First-principles data

Compound, Case, Method, Remark, Result
silicon lanthanum oxynitride glass (Si0.93La0.07O1.554N0.274), -, r2SCAN, a learned potential made the glass, energy of formation (E_form) -2.614 eV per atom
yttrium-oxygen glass (40 at.% Y and 60 at.% O), "tungsten atom occupying an yttrium site (W_Y), site average", r2SCAN, the same calculation in HSE06 failed its lab check; a learned potential made the glass, (2+/3+) CTL above the VBM 2.12 eV; (+/2+) CTL above the VBM 2.64 eV; (0/+) CTL above the VBM 2.89 eV; (-/0) CTL above the VBM 3.49 eV; (0/2+) CTL above the VBM 2.77 eV; (-/+) CTL above the VBM 3.19 eV